Crystal  Symmetry  Case  Method  Remark  Result
(Be, Ti)-codoped w-AlN with Be on 25% and Ti on 25% of cation sites  -  σ = 0, single SQS configuration, Al24Be12Ti12N48  r2SCAN+rVV10  not checked against measurements  unit-cell dimension a 3.121 Å; lattice parameter c 4.779 Å
InGaZnO4 quenched into the amorphous state at 270 K ps⁻¹  -  O atom (bonded to 2 In and 1 Zn; 2.76 Å from the defect) at an O vacancy (charge +2; the missing O was bonded to 2 In and 1 Ga; nearest metals In at 2.6 Å, In at 2.6 Å, Zn at 2.8 Å, In at 2.9 Å and Ga at 3.1 Å)  r2SCAN  such values missed their lab check; a learned potential made the glass  C_Q (e²qQ/h) of ¹⁷O 5.97 MHz; EFG tensor asymmetry 0.43
β-Si3N4(0001) (F: 6.0 nm⁻², NH: 6.0 nm⁻²)  -  etch step (*N)2(*NH)SiF + CH3F(g) → (*N)2SiF2 + *NH(CH3) (CH3F breaking the Si-N back bond (to *NH)), in-plane cell area of 1.50 nm²  HSE06-D3(BJ)//r2SCAN+rVV10  one edge is a state of the slab's back  theoretical initial thin-slab band gap including surface states 4.98 eV; highest occupied level of the slab relative to the vacuum level before reaction -6.93 eV; LUMO level of the slab before the etch step (E_vac = 0) -1.95 eV; theoretical electronic gap of the thin slab model with surface-bound products, counting surface states 4.97 eV
SiCl4 on fluorinated monoclinic HfO2(-111) with 18.3 F/nm²  -  adsorbed without dissociation, 0.76/nm²  RPA@PBEsol//r2SCAN+rVV10  not checked against measurements; the surface is metastable, as it has a lower form  adsorption energy E_ads (negative = exothermic) -0.34 eV
the first transition state in the aqueous cleavage of the Si-O bond of Si(OH)-O at a bridgehead of the cage Si(OSiH2O)3SiH (a cluster model of SiO2) by water  -  3 further explicit waters, in pure water, associative path; at this point: Si-O forms  ωB97M-V/SMD//B3LYP-D4  -  WBI(Si–O_leaving) 0.65; IAO-derived charge of the silicon center 1.88 e; IAO charge on the leaving O -1.00 e; Wiberg bond index (WBI) for the incipient Si–O bond 0.27
Ru(CH2CHCH2)2* + H* → Ru(CH2CHCH2)* + CH3CHCH2* on Ru(0001)  -  -  RPBE//rev-vdW-DF2  the barrier may be far too high, as the path may not begin at the reactant's lowest pose  barrier height from the separately adsorbed reactants 1.12 eV
amorphous SiO2 with 4.1×10¹⁴ OH/cm²  -  isopropoxodimethylaluminium adsorbed on a full inhibitor layer of bis(dimethylamino)dimethylsilane (bound by SiMe2(NMe2)2 + H* → SiC4H12N* + C2H7N; 2.1 per nm²), less one molecule per cell,, supercell area of 1.45 nm²  transition-state theory on HSE06-D3(BJ)//r2SCAN+rVV10  not checked against measurements; one patch of a glass that a learned potential made; the reference layer relaxed to a lower form; the slab has a lower form; with estimated vibrations  Arrhenius parameter Ea of molecular desorption at 250 °C 1.54 eV; base-10 logarithm of the rate constant for desorption of the intact molecule in s⁻¹ at 150 °C 0.9; base-10 logarithm of the rate constant for desorption of the intact molecule in s⁻¹ at 250 °C 4.4; base-10 logarithm of the rate constant for desorption of the intact molecule in s⁻¹ at 350 °C 6.7
a single Rh adatom on Rh(111)  -  -  RPBE  the same calculation in r2SCAN+rVV10 missed its lab check on metal adatoms; functionals disagree on its spin  adatom binding energy relative to the free atom (negative = bound) -3.642 eV
reaction Cu(hfac)2* → Cu(CF3C(O)CC(CF3)O)(hfac)* + H* on Al-terminated θ-CuAl2(001) precovered with 21.9 Cu per nm²  -  1.83 nm² cell, hfac: hexafluoroacetylacetonate  harmonic transition-state theory on rev-vdW-DF2  this method missed its lab check on clean surfaces' barriers; the surface itself rearranges; the layer rearranges into a lower form than its reference; it may split as it lands; counts from the reactant's rearranged layer; the layer is metastable; may be too fast, as any rise to the separated fragments isn't counted  base-10 logarithm of the forward reaction rate constant in s⁻¹ at 200 °C -2.0; base-10 logarithm of the forward reaction rate constant in s⁻¹ at 300 °C 0.5; base-10 logarithm of the forward reaction rate constant in s⁻¹ at 400 °C 2.3
gas-phase dissociative ionization e⁻ + WCl5(NHMe) → WCl4(NHMe) + Cl⁺ + 2 e⁻  -  -  ωB97M-V//ωB97X-D3(BJ)  not checked against measurements  thermochemical reaction threshold ΔE(0 K) 14.79 eV
rutile SnO2  No. 136  point defect Fe_Sn, charge +1, spin 3/2, about D2h symmetry, nucleus: O with 1 Fe at 1.93 Å and 2 Sn at 2.12 Å, 1.93 Å from the atom with the most spin, mean of 2 alike  DD-PBE0 on HSE06 geometries  the ground state is unsure; the sign means little, as η is near 1  nuclear quadrupole coupling constant of ¹⁷O 8.15 MHz
the reaction AlF2* → AlF* + F* on Ir(111)  -  -  optB88-vdW//rev-vdW-DF2  this method puts whole depositions too far uphill  reaction energy with each species adsorbed separately 1.12 eV
CH3CH2CH2CH2 on Ni/Si-terminated NiSi(111)  -  -  rev-vdW-DF2  -  Bader net charge Q_ads -0.61 e; work function change upon adsorption at one adsorbate per 1.16 nm² -0.39 eV; highest harmonic wavenumber of the adsorbate 3003 1/cm
In2O3 in its bulk form  Ia-3  etch reaction 1/2 In2O3(s) + 3 HCl(g) + NMe3(g) → InCl3(NMe3)(g) + 1.5 H2O(g)  HSE06-D3(BJ)//r2SCAN+rVV10  only r2SCAN+rVV10 has a lab check's verdict; the last uptake includes an O atom's return to its site  total reaction energy per atom removed -1.85 eV
Si  -  nearest-neighbor O_i–Zn_Si pair, most stable configuration of each charge state  r2SCAN  -  lowest eigenvalue of the elastic dipole tensor in charge state -1, with the Fermi level at the VBM (positive for lattice expansion) 0.0 eV; second-largest principal value of the elastic dipole tensor Pij at q = -1 with the Fermi level at the valence band edge (positive sign for expansion) 6.2 eV; most positive principal value of the elastic dipole tensor for charge state -1, Fermi level pinned at the VBM (positive for an expansive defect) 16.0 eV
otherwise hydrogen-covered (000-1) face of 4H-SiC  -  reaction H(g) + SiH2Cl* → SiH2* + HCl(g) (abstraction by a radical) at a surface C atom, an adjacent carbon terminated by hydrogen, lateral cell area 0.98 nm²  HSE06-D3(BJ)//r2SCAN+rVV10 with a ωB97M-V cluster correction  r2SCAN+rVV10 missed its lab check on barriers  intrinsic activation energy (adsorbed state to transition state) 0.83 eV; transition-state energy relative to the separated reactants 0.82 eV; reverse activation energy relative to the adsorbed products 0.62 eV; largest energy rise from any state to any later state along the reaction coordinate, including product desorption 0.83 eV
indium gallium oxide (amorphous, 1 In per 5 Ga)  -  O atom (bonded to 2 In and 2 Ga; 3.28 Å from the defect) at an O vacancy holding one H (charge +1; as H on metal; the missing O was bonded to 1 In and 3 Ga; nearest metals Ga at 2.0 Å, In at 2.3 Å, Ga at 2.4 Å, Ga at 2.9 Å and In at 3.6 Å)  r2SCAN  such values missed their lab check; a learned potential made the glass  C_Q (e²qQ/h) of ¹⁷O 3.61 MHz; EFG tensor asymmetry 0.48
amorphous In-Ga-Zn oxide (In:Ga:Zn = 3:1:2)  -  In atom (bonded to 5 O; to 6 O without the defect; 2.51 Å from the defect) at an O vacancy (charge +2; the missing O was bonded to 2 In and 2 Zn; nearest metals Zn at 2.1 Å, In at 2.4 Å, In at 2.5 Å, Zn at 2.5 Å and In at 3.2 Å)  r2SCAN  such values missed their lab check, which had only other elements; a learned potential made the glass; the sign means little, as η is near 1  ¹¹⁵In C_Q -242 MHz; EFG tensor asymmetry 0.90
zinc replacing aluminum at a Σ5 (310)[001] symmetrical tilt boundary in CsCl-structured NiAl  -  3.86 at/nm² of solute  r2SCAN  -  d_min(Zn-Ni) 2.45 Å; d_min(Zn-Al) 2.46 Å; d_min(Zn-Zn) 2.86 Å; Bader charge qB of the Zn impurity -0.17 e; expansion normal to the boundary relative to the clean boundary -0.04 Å
LaAuAl3  No. 107  r2SCAN-relaxed structure  r2SCAN + Boltzmann transport with a constant mean free path  not checked against measurements  orbital contribution to the transverse MR ratio (3-axis avg., B·λ = 100 T·nm) 0.62 %; orbital contribution to the transverse MR ratio (3-axis avg., B·λ = 1000 T·nm) 22 %; longitudinal orbital magnetoresistance Δρ/ρ at Bℓ = 100 T nm, averaged over three axes 0.20 %; longitudinal orbital magnetoresistance Δρ/ρ at Bℓ = 1000 T nm, averaged over three axes 7.0 %
the gas-phase dissociation HCN → CN + H  -  parent molecule: hydrogen cyanide  B2GP-PLYP-D3(BJ)//ωB97X-D3(BJ)  not checked against measurements  BDE at 0 K 5.51 eV
gaseous PH2(NCO)  -  name: (isocyanato)phosphine  ωB97M-V//ωB97X-D3(BJ)  not checked against measurements  first vertical ionization energy 9.91 eV; adiabatic ionization potential 9.32 eV; EA_ad (anion is a loosely bound fragment complex) 0.22 eV; VDE (fragmented anion, loosely held together) 2.74 eV
monoclinic P21/c ZrO2 with 3.12% cation-site Sr doping and 1.56% of O sites vacant for charge compensation  -  εxx = εyy = 0% referred to the polar phase's (001) plane, this phase's own lowest-energy orientation, one SQS realization, Zr31SrO63  HSE06 on r2SCAN+rVV10 geometries  not checked against measurements  energy difference from the polar Pca2_1 film, E − E_film(Pca2_1) -41.2 meV per formula unit
HfZrO4  Pc  C on O's site, polar orthorhombic phase, Hf and Zr in alternate (001) planes, charge -2, at a 4-fold site of O, C1 symmetry, local vibrational mode: the only one  r2SCAN  its lab check passed, but had no case like this  harmonic isotope shift ν(¹³C) − ν(¹²C) for substitution of the defect C atom -26.0 1/cm
amorphous In-Ga-Zn oxide (In:Ga:Zn = 2:2:1)  -  Ga atom (bonded to 5 O; 3.45 Å from the defect) at interstitial H (charge -1; as a hydroxyl; nearest metals Ga at 2.4 Å, In at 2.6 Å, In at 2.6 Å, In at 2.6 Å and In at 2.9 Å)  LAK on r2SCAN geometries  such values missed their lab check; a learned potential made the glass; it may ionize in a larger cell; metals trap two of the electrons, and in HSE06 such forms are almost never as stable as charge +1; the sign means little, as η is near 1  ⁷¹Ga quadrupole coupling C_Q (eQV_zz/h) -17.5 MHz
zinc-blende SiGe  F-43m  interstitial Ge, an ordered alloy, net spin 1 μB at charge +1 and 0 μB at charge 0, in a metastable form at charge +1  r2SCAN  one charge is never the lowest (negative U); the same atoms are lower as another defect; one charge would lose its carrier to a band; such energies were too low in their lab check  vertical optical emission energy, conduction band to defect, charge +1 before capture 0.38 eV; Franck-Condon photoionization energy for hole release from charge +1 0.40 eV
TiN(001)/m-HfO2(010)/TiN(001) stack with 7.5 excess O nm⁻² and an interstitial O  -  in the outermost atomic layer of the electrode at interface 1, areal density 9.4×10¹³ cm⁻²  PBEsol  one site in one model; the defect moves or rebonds away from this site; includes a wider rearrangement of the stack; not checked against measurements  E_f(EF,electrode) relative to molecular O2 -2.36 eV
bare W(110) surface  -  surface W atom (bonded to 10 W, and to C and Al of the adsorbate; 0.1 Å above the adsorbate-free surface's top heavy atom) beside reacted AlMe2Cl (split into C2H6Al (on W) and Cl (on W)), at a coverage of 0.88/nm²  r2SCAN+rVV10  other products may be lower  min. W-W bond distance 2.69 Å; longest W–W bond 3.25 Å; d(W–C_ads) 2.51 Å; d(W–Al_ads) 2.66 Å
porous organosilicate glass (SiCOH) with two methyl groups to three Si (modelled as Si27C18O45H54)  -  reaction Si-O + HCl → Si-Cl + H-O of one molecule with one Si-O bond, at one 1.63 Å bond picked for a low transition state, with the attacked Si bonded to 3 O and 1 C, and the leaving O to 2 Si at an angle of 144° to the bond  r2SCAN+rVV10  the glass is a bond-switching model; rough, as the saddle's unstable mode wasn't resolved  zero-point energy correction to the transition-state energy relative to the free gas and the empty glass 0.12 eV
amorphous In-Ga-Zn oxide (In:Ga:Zn = 10:1:1)  -  O atom (bonded to 3 In; 3.93 Å from the defect) at interstitial H (charge -1; as H on metal; nearest metals In at 1.9 Å, In at 2.2 Å, In at 2.5 Å, In at 3.4 Å and In at 3.6 Å)  LAK on r2SCAN geometries  such values missed their lab check; a learned potential made the glass; usually not the lowest form at this charge; includes a lasting rearrangement of the glass  C_Q (e²qQ/h) of ¹⁷O 3.66 MHz
amorphous In-Ga-Zn oxide (In:Ga:Zn = 1:1:2)  -  Zn atom (neighbours O at 1.95, 1.96, 2.00 and 2.14 Å; H at 1.67 Å; nearest metal Zn at 2.82 Å; 1.67 Å from the defect) at interstitial H (charge 0; as H on metal; nearest metals Zn at 1.7 Å, In at 2.2 Å, Zn at 2.4 Å, Zn at 2.6 Å and Zn at 3.2 Å)  HSE06 on r2SCAN geometries  a learned potential made the glass; the structure isn't a minimum in HSE06; this form is never the stable one in HSE06  atomic s spin population ρs in the PAW sphere -0.010 electrons; p contribution to the atom's net spin in its projector augmented-wave (PAW) sphere 0.005 electrons; spin-up minus spin-down d occupation in the atom's PAW sphere 0.091 electrons
interstitial O in amorphous In-Ga-Zn oxide (In:Ga:Zn = 1:3:2)  -  at a site where it rests at charge 0 as a peroxide ion, with O bonded to Zn at 2.06 Å, In at 2.16 Å, Zn at 2.17 Å, and O bonded to Zn at 1.94 Å, Zn at 1.99 Å  HSE06  a learned potential made the glass; not checked against measurements, and a related check on crystals missed; a single hole may be bound too weakly; one site in one model  effective correlation energy U -0.38 eV